WSi2 (tungsten disilicide) [I4/mmm, #139], dissolved Ge, rich limits from the elemental reference phases or the onset of spontaneous vacancy formation, neglecting secondary compound phases / optB86b-vdW on r2SCAN geometries (remark: not checked against measurements; may not be converged with the cell's size; this route is in doubt) / equilibrium Ea for interstitial diffusion from the ground-state site, W-rich: 8.45 eV / equilibrium Ea for interstitial diffusion from the ground-state site, Si-rich: 7.99 eV